Computed values

When the reaction Ru(PF3)5(g) + 15/2 CH3OH(g) → Ru(s) + 15/2 CO(g) + 5 PH3(g) + 15 HF(g) is calculated with ωB97M(2) with measured sublimation enthalpies (remark: the same calculation in ωB97M-V missed its lab check), the enthalpy change of the reaction at 298 K is 17.26 eV.
When the reaction MoO2Cl2(g) + 3 CH3CH(CH3)OH(g) → Mo(s) + 3 CH3C(CH3)O(g) + 2 HCl(g) + 2 H2O(g) is calculated with ωB97M-V with measured sublimation enthalpies (remark: this method missed its lab check), the enthalpy change of the reaction at 298 K is 0.63 eV.